[DFT-PBEsol] BaAg₂GeSe₄ (space group I-42m, #121): formation energy from the elements = -0.69 eV atom⁻¹
[DFT-r2SCAN] PtHg, slab model of the (110) surface, thickness t ≈ 8 Å: density of states within about 0.2 eV of the Fermi energy = 0.321 states/eV per atom
[DFT-PBEsol] ordered ZnS₀.₅Se₀.₅ (space group Pmm2, #25), phosphorus at the sulfur position (P_S) (site 1 of 3), substitution level 1/6: substitution energy = 2.26 eV
[DFT-r2SCAN] K₂H₂AlOF₅ (space group Cmcm, #63), indium at the aluminum position (In_Al), substitution level 1/4: substitution energy = 4.73 eV